DFT results

At the r²SCAN level, BaCaGa6SiGe in Amm2 shows a density of electronic states g(E) within roughly 0.4 eV on either side of the Fermi level of 0.229 states/eV per atom and an E_mix (ref. Ba₂Ga₆SiGe and Ca₂Ga₆SiGe, both Amm2) of 9.511 meV per atom.